| Compound | Space group | Case | experiment | Theory | Remark | Electron affinity (semilocal DFT) [eV] | Semilocal IP [eV] |
|---|---|---|---|---|---|---|---|
| gamma-In2Se3(10-10) slab | - | - | In2Se3 (α): electron affinity 3.6 eV (nanostructure, 57 nm thick nanosheet) | r2SCAN+rVV10 | a learned potential puts a cut that couldn't be used 0.12 J/m² lower | 4.55 | 6.05 |
| rhombohedral AlAsO3(0001) slab | R-3, No. 148 | - | - | r2SCAN+rVV10 | - | 1.74 | 5.94 |
| rhombohedral GeO3Ti(0001) slab | R-3, No. 148 | - | - | r2SCAN+rVV10 | - | 4.12 | 5.43 |
| Li2CdGeO4 | Pmn21 | (010) surface | - | r2SCAN+rVV10 | - | 3.54 | 6.59 |
| rhombohedral Mg3MoO6(11-20) slab | R3, No. 146 | - | - | r2SCAN+rVV10 | from the mean of two faces 0.3 eV apart; a learned potential puts a cut that couldn't be used 0.39 J/m² lower | 4.92 | 7.74 |
| PdPS | Pbcn | (100) surface | - | r2SCAN+rVV10 | - | 4.62 | 5.62 |
| monoclinic AsNb9O25(10-1) slab | C2, No. 5 | - | - | r2SCAN+rVV10 | - | 4.92 | 7.66 |
| tetragonal CuLiO(110) slab | I4/mmm, No. 139 | - | - | r²SCAN | - | 2.14 | 3.74 |
| K2HgSnSe4 | I-42m | (110) surface | - | r2SCAN+rVV10 | about 2.2 eV more on a face of like energy | 1.81 | 3.75 |
| rhombohedral F6GaLiRb2(01-12) slab | R-3m, No. 166 | - | - | r2SCAN+rVV10 | - | -0.07 | 7.46 |
| SrGe7N10 | Pc | (010) surface | - | r2SCAN+rVV10 | a learned potential puts a cut that couldn't be used 0.29 J/m² lower | 2.92 | 5.72 |
| orthorhombic AsCdGeP(110) slab | I212121, No. 24 | - | - | r2SCAN+rVV10 | - | 4.44 | 5.16 |
| schafarzikite-type NiO4Sb2(110) slab | - | - | - | r2SCAN+U+rVV10 | - | 4.27 | 6.59 |
| SrBiO3 | P21/c | (010) surface | - | r2SCAN+rVV10 | about 0.8 eV less on a face of like energy | 4.19 | 4.91 |
| cubic MgTe(110) slab | F-43m, No. 216 | - | - | r2SCAN+rVV10 | - | 3.02 | 6.12 |
| chalcopyrite CuGaTe2(110) slab | - | - | - | r2SCAN+rVV10 | - | 3.99 | 4.76 |